Calculated properties

1. Mo3AlC2 (molybdenum aluminum carbide) in P6_3/mmc, No. 194, -2.4% biaxial strain in the (0001) plane: PBEsol D(E) averaged from about 0.4 eV below to about 0.4 eV above E_F 0.755 states/eV per atom, direction-averaged in-plane stress σ_ip (positive for tension) -9.046 GPa
2. InSn5 intermetallic in F222, No. 22, -1% biaxial strain in the (001) plane: PBE a-axis length 3.195 Å, lattice parameter b 8.273 Å, lattice constant c 25.44 Å, ρ 6.998 g cm⁻³, mean NN distance 3.058 Å, shortest In–neighbor distance in the first coordination shell 3.080 Å
3. Sc4GeAlC2 in P-6m2, No. 187: r2SCAN D(E) averaged from about 0.2 eV below to about 0.2 eV above E_F 0.309 states/eV per atom
4. Al4PAs2Sb in P3m1, on the lattice of Ga4PAs2Sb: HSE06 calculated min. direct gap 1.288 eV
5. CeLaFe2Si2 (cerium lanthanum iron silicide) in P4mm, No. 99: PBEsol a-axis length 4.018 Å, lattice constant c 6.819 Å, ρ 6.740 g cm⁻³, mean NN distance 2.511 Å
6. ordered Ge1.5Si1.5N4 in C2, No. 5, +2% biaxial strain in the (010) plane, other dimensions held: PBEsol calculated min. direct gap 2.409 eV
7. MnFe in P4/mmm: LDA (VWN) (remark: doubtful) D(E) averaged from about 0.2 eV below to about 0.2 eV above E_F 1.512 states/eV per atom, mean magnitude of the group velocity on the Fermi surface 3.252 10⁵ m/s
8. ordered In0.5Ga0.5Sb in P3m1, No. 156: PET-OMAD-S (machine-learned potential) Hill-averaged shear modulus G_H 21.16 GPa, VRH-averaged elastic modulus E 54.67 GPa, elastic constant C11 71.48 GPa, elastic constant C12 31.98 GPa, elastic constant C13 24.28 GPa, elastic constant C33 89.90 GPa